Within AM05, orthorhombic ordered In0.8Al0.2P (Imm2, no. 44) (at 4 GPa) is found to have a mean electron effective mass of 0.10 m_e.
tetragonal SrCd2PAs (P4mm, no. 99) was studied in DFT (r2SCAN), where its mean electron effective mass equals 0.25 m_e.